Formula  Space group  System  Theory  Remark  Result
TaGaOCl4  C2  sheet, 3 layers  r2SCAN+rVV10  -  hole mass (harmonic mean over directions) 0.647 m_e
SrPb$_2$I$_6$  #12  -  r2SCAN+rVV10  -  hole mass (harmonic mean over directions) 1.423 m_e
CuS$_2$C$_2$O$_6$F$_6$  #2  -  rVV10  -  hole mass (harmonic mean over directions) 3.821 m_e; largest spin moment on one atom 0.680 μB
Mn2ZrWO8  Cmmm  -  r2SCAN+rVV10  not the ground state  hole mass (harmonic mean over directions) 0.648 m_e; largest spin moment on one atom 3.458 μB
Rb$_2$NaRhBr$_6$  #164  -  GGA-PBEsol  -  hole mass (harmonic mean over directions) 3.114 m_e; shear modulus (Hill average) 5.44 GPa; Young's modulus (Hill average) 13.63 GPa; elastic constant C11 23.31 GPa; elastic constant C12 7.10 GPa
CrS2  R3m  sheet, 1 layer  r2SCAN+D3(BJ)  -  hole mass (harmonic mean over directions) 0.836 m_e
HgB$_2$SnO$_6$  #148  -  SCAN+rVV10  -  hole mass (harmonic mean over directions) 1.650 m_e
SrSO$_2$  #41  -  LDA  -  hole mass (harmonic mean over directions) 1.690 m_e; shear modulus (Hill average) 13.03 GPa; Young's modulus (Hill average) 36.81 GPa; highest zone-centre vibration of the computed cell 788.7 cm⁻¹; Poisson's ratio (Hill average) 0.412; longitudinal speed of sound in a polycrystal 4.617 km/s
Sr4O2TeSe  Amm2  -  r²SCAN  -  hole mass (harmonic mean over directions) 0.494 m_e
In2AlGa5B2P10  Cm  -  r²SCAN  -  hole mass (harmonic mean over directions) 0.293 m_e
ordered YGa$_2$Sc$_{0.5}$Al$_{0.5}$N$_4$  #38  -  N12  doubtful  hole mass (harmonic mean over directions) 2.289 m_e
FeOsIn$_6$  #31  -  GGA-PBEsol  doubtful: the gap is so narrow that the bands may be inverted  hole mass (harmonic mean over directions) 0.949 m_e